First-principles data

When Mg2Ca7Sb2Te6 (P-3m1, #164) is calculated with r2SCAN+rVV10, the atomic volume is 31 Å³/atom.

When YZr2VO8 (I-4) is calculated with DFT-r2SCAN, the atomic volume is 12 Å³/atom.

When Zr4Fe6RuAl (P-3m1) is calculated with DFT-r2SCAN, the atomic volume is 15 Å³/atom.

We ran DFT-r2SCAN on CuIrGe2 (Pnnm, #58) and found that its atomic volume is 16 Å³/atom.

When HgSiS3 (Pnma) is calculated with DFT-r2SCAN, the atomic volume is 25 Å³/atom.

When In2AcPbBa4O10 (P4/mmm, #123) is calculated with DFT-PBEsol, the atomic volume is 17 Å³/atom.

When HfRaTe3 (Pnma, #62) is calculated with r2SCAN+rVV10, the atomic volume is 35 Å³/atom.

We ran DFT-r2SCAN on Al8Ga8ScMg6LiO32 (P1, #1) and found that its atomic volume is 10 Å³/atom.

We ran DFT-r2SCAN on Mo3Sc (P3m1, #156) and found that its atomic volume is 18 Å³/atom.

When Os2Ru3Ba6CsO18 (P-3m1, #164) is calculated with DFT-PBEsol, the atomic volume is 15 Å³/atom.

We ran r2SCAN+rVV10 on RuGa2KO6 (Cmcm, #63) and found that its atomic volume is 14 Å³/atom.

When Al2ZnP2S (P3m1, #156) is calculated with DFT-r2SCAN, the atomic volume is 20 Å³/atom.